Calculated properties

When MgGaAsTe (space group Pca21) is calculated with r2SCAN+rVV10, the density is 4.51 g/cm³, the energy above competing phases is 80 meV/atom and the cohesive energy is 3.26 eV/atom.

When NbVB2C (space group R3m, no. 160) is calculated with DFT (PBEsol), the density is 6.55 g/cm³, the energy above competing phases is 84 meV/atom and the states at Fermi level is 0.55 per eV per atom.

When Ca7Ge4Cl28 (space group P-1, no. 2) is calculated with r2SCAN+rVV10, the formation energy is -2.00 eV/atom.

When Ba2MgTeO6 (space group Fm-3m, no. 225) is calculated with HSE06 hybrid DFT, the lattice thermal conductivity along a at 300 K by the Boltzmann equation in HSE06 is 6.67 W/(m K), the lattice thermal conductivity along b at 300 K by the Boltzmann equation in HSE06 is 6.67 W/(m K), the lattice thermal conductivity along c at 300 K by the Boltzmann equation in HSE06 is 6.67 W/(m K), the free path beyond which half of the heat is carried at 300 K by the Boltzmann equation in HSE06 is 39.9 nm, the mean lattice thermal conductivity with one isotope of each element at 300 K by the Boltzmann equation in HSE06 is 6.72 W/(m K) and the share of the heat-carrying phonons' scattering that is by four-phonon collisions at 300 K by the Boltzmann equation in HSE06 is 7.1 %.